Crystal & Space group & Case & Theory & Specific surface energy [J m⁻²] \\
\hline
RbPS3(110) & Immm, No. 71 & 16.1 Å thick & PBEsol & 0.1 \\
SrCuBi(11-20) & P6_3/mmc, No. 194 & 6.9 Å thick & r²SCAN+D3(BJ)-ATM+SOC & 0.9 \\